free-standing (001)-cut membrane of rutile-structured TiO₂ (P42/mnm) comprising 3 cationic layers, clean surface, symmetry-constrained
functional: r2SCAN+rVV10
remark: not checked against measurements; keeps its phase only while its symmetry is held
mean cation Bader charge in cation layer 1 (counted from the surface, mean of both faces): 2.22 e
mean cation Bader charge in cation layer 2 (counted from the surface, mean of both faces): 2.36 e

atomic Zn on Ru(0001)
functional: rev-vdW-DF2
zero-point energy change on adsorption: 0.02 eV
net Bader charge on the adsorbate: 0.21 e
work function change on adsorption (one adsorbate per 1.02 nm²): -0.40 eV
highest harmonic wavenumber of the adsorbate: 167 cm-1

single C_Si defect 1.9 Å beneath the Si-terminated TaSi₂(10-12) surface, structural relaxation displaces carbon from the site
functional: r2SCAN+rVV10 on rescaled rev-vdW-DF2 geometries
remark: the same calculation in rev-vdW-DF2 missed its lab check on pure metals
substitution energy (C taken from gaseous CH4 minus 2 H2, Si returned to solid Si): 3.33 eV
segregation energy (from the like site 4.2 Å deep, negative if this site is favored): -1.18 eV

ZB AsGa, strontium at the gallium position, off-centre Sr configuration with q = -1, phonon–electron scattering omitted
functional: PBEsol (partly with r2SCAN force constants) + T-matrix and Boltzmann transport
remark: the same calculation in r2SCAN missed its lab check on dopants that give free carriers; the defect's scattering is probably a little low; from a small supercell, whose images affect the defect strongly; rough, as an atom is too loosely held to be harmonic
lattice thermal conductivity at 300 K (1e17 defects/cm³): 35.7 W/(m K)
lattice thermal conductivity at 300 K (1e18 defects/cm³): 33.7 W/(m K)
lattice thermal conductivity at 300 K (1e19 defects/cm³): 26.0 W/(m K)
lattice thermal conductivity at 300 K (1e20 defects/cm³): 13.4 W/(m K)
lattice thermal conductivity at 300 K (1e21 defects/cm³): 4.76 W/(m K)

polar Pca2₁ phase of ZrO₂ with 12.5 cat.% In and compensating vacancies on 3.12% of O sites, zero stress, single Zr₂₈In₄O₆₂ SQS, lowest-energy unconstrained switching path found, 32 f.u. reversed
functional: r2SCAN+rVV10
volume per cation site (at the transition state): 34.17 Å³
calculated band gap (at the transition state): 4.10 eV

CF₂ on aminated m-HfO₂(001) (3.8 bridging NH₂ and 3.8 bridging OH per nm²), undissociated, 0.95 molecules/nm²
functional: r2SCAN+rVV10
remark: the surface is metastable, as it has a lower form; at best metastable, as a reacted form is lower in r2SCAN+rVV10; a bond of the surface opens
net Bader charge on the adsorbate: -0.29 e
vacuum level shift on adsorption: 0.64 eV

aqueous Ge-H bond hydrolysis in GeH(GeH₃)₂-H (a Ge model cluster), 1 further explicit water, in pure water, direct path with no adduct
functional: PBE0-D3(BJ)/SMD//B3LYP-D4
remark: this method missed its lab check; the change with temperature is unreliable; ωB97M-V's barriers for Ge and SiGe are far above those from measured etch rates
log10 of the Eyring rate per bond in s⁻¹ (80 °C, in pure water): -18.6
log10 of the Eyring rate per bond in s⁻¹ (160 °C, in pure water): -14.0

β-Si₃N₄(0001) with NH₂ and NH coverages of 6.0 and 6.0 nm⁻², band of the bend of NH bonded to two Si (the highest in wavenumber of 4 such; one mode per cell) at the reacting site before the step N-HfCl3* + NH3 → N-HfCl2(NH2)* + HCl (earlier: HfCl4 binds at N-H and loses Cl as HCl), cell area 1.5 nm²
functional: r2SCAN+rVV10
remark: not checked against measurements
infrared intensity (per cell, field normal to the surface): 7.7 km/mol